r2SCAN+rVV10 run on ZrHTeI (space group R3m) finished: effective mass of electrons in the (001) plane = 1.1 m0, electron effective mass m_e* along the c direction = 0.43 m0
r²SCAN run on K2NaH2Cl (space group P4/mmm) finished: effective mass of electrons in the (001) plane = 0.56 m0, electron effective mass m_e* along the c direction = 0.38 m0
r²SCAN run on ordered Cs1.5K0.5HgH4 (space group P-3m1) finished: effective mass of electrons in the (001) plane = 0.33 m0, electron effective mass m_e* along the c direction = 1.6 m0
r²SCAN run on K3FeNp2O9 (space group P-3m1) finished: effective mass of electrons in the (001) plane = 8.7 m0
r²SCAN run on Na3Sm2TmS6 (space group C2/m) finished: electron effective mass along the a axis = 0.50 m0, electron m* (∥ b) = 0.50 m0, electron effective mass perpendicular to the ab plane = 0.72 m0
r²SCAN run on ZrNbO4 (space group Cmmm) finished: electron m* (∥ b) = 0.65 m0, electron effective mass m_e* along the c direction = 1.4 m0, electron effective mass along the a axis = 1.6 m0
r2SCAN+U run on AcNiIrO6 (space group P312) finished: effective mass of electrons in the (001) plane = 3.2 m0, electron effective mass m_e* along the c direction = 1.8 m0
r²SCAN run on KLiS2O7 (space group P-1) finished: electron effective mass at 4° from the normal to the ab plane = 0.51 m0, m_e* at 3° from b = 0.71 m0, m_e* at 2° from the (100) plane normal = 0.73 m0
r2SCAN+rVV10 run on C4H8ErNO8 (space group P21) finished: effective mass of electrons at an angle of 22° to the crystallographic a axis = 3.8 m0, electron m* (∥ b) = 4.9 m0, electron mass 13° off the [101] direction = 17 m0
r2SCAN+rVV10 run on C9H7N7 (space group Pc) finished: electron mass 2° off the c-axis = 1.7 m0, electron m* (∥ b) = 3.9 m0, m_e* at 2° from the (100) plane normal = 4.5 m0
r²SCAN run on rhombohedral perovskite BiAlO3 finished: effective mass of electrons in the (001) plane = 0.39 m0, electron effective mass m_e* along the c direction = 0.38 m0
r2SCAN+rVV10 run on Na2CdTe2 (space group Ibam) finished: electron effective mass m_e* along the c direction = 0.20 m0, electron effective mass along the a axis = 0.21 m0, electron m* (∥ b) = 0.22 m0
r2SCAN+rVV10 run on C20H13IO2S (space group P-1) finished: m_e* at 11° from b = 2.0 m0, electron mass 24° off the [10−1] direction = 6.4 m0, electron effective mass at 18° from the normal to the ab plane = 12 m0
r2SCAN+rVV10 run on TlInCl2 (space group P4mm) finished: effective mass of electrons in the (001) plane = 0.36 m0, electron effective mass m_e* along the c direction = 0.44 m0
r2SCAN+rVV10 run on LiYI4 (space group P2/m) finished: electron m* (∥ b) = 0.37 m0, effective electron mass m*_e (∥ [101]) = 1.1 m0, effective electron mass m*_e (∥ [10−1]) = 27 m0
r²SCAN run on Na3AgPu2S6 (space group C2/m) finished: effective mass of electrons at an angle of 10° to the crystallographic a axis = 5.4 m0, electron m* (∥ b) = 19 m0, electron effective mass at 10° from the normal to the ab plane = 29 m0